According to r²SCAN, a neutral Sc-on-In antisite (site 1 of 2) in ScIn2AlN4 (space group P2/m) (32-atom cell) has a mean radial displacement of the defect's first coordination shell (positive outward) of -0.041 Å and a greatest distance moved by any host atom of 0.072 Å.
According to HSE, the (101) surface plane of AgBiF₄ (space group P4/mmm, #123) (film thickness 9.8 Å) has a calculated direct gap Eg,dir of 4.195 eV.
According to BEEF-vdW, the (010) surface of CuNi3Sn2Sb (space group Cm) (4.0 Å film) has a work function φ of 4.68 eV.
At the SOGGA11 level, NbTaVW₉ (space group Imm2, #44) shows a ΔHf of -0.08 eV atom⁻¹.